Si0.41Ca0.25B0.19Al0.15O1.35N0.15 glass
functional: r2SCAN+rVV10
remark: a learned potential made the glass
avg. bond length: 1.896 angstrom
per-atom formation energy: -2.85 eV per atom